DFT results

| compound | symmetry | case | method | remark | result |
|---|---|---|---|---|---|
| orthorhombic Hf0.5Zr0.5O2(100) film on an amorphous SiO2 substrate | - | Si atom (bonded to 3 O at 1.55 to 1.56 Å; 2.1 Å from the defect's centre; 3.9 Å into the amorphous SiO2 from the interface) at an O vacancy (charge +2; 2.1 Å into the amorphous SiO2 from the interface) in a stack | r2SCAN ΔSCF on HSE06 geometries | atoms' shifts narrowly missed their lab check; one small model of the interface; the alloy is an ordered stand-in; includes a wider rearrangement of the stack; a final state kept from drawing electrons into an empty level; the frozen core made Si's shifts 12% too large in test molecules | Si 2p CLS vs. mean BE inside defect-free a-SiO2 2.47 eV |
| IGZO | R3m | cobalt-on-indium substitution (Co_In), BTE-RTA at 300 K, ordered configuration, neutral defect density 1 × 10^20 cm^-3 | HSE06 (partly with r2SCAN force constants) + T-matrix and Boltzmann transport | the same calculation in r2SCAN missed its lab check; the real, disordered material conducts heat much less well | phonon frequency at 50% cumulative lattice thermal conductivity 1.7 THz; MFP below which phonons contribute 50% of the lattice thermal conductivity 180 nm |